With r2SCAN+rVV10, we obtain for AlSbO$_3$ (P4/nmm) a ρ of 5.44 g/cc and a cohesive energy of 5.29 eV/atom.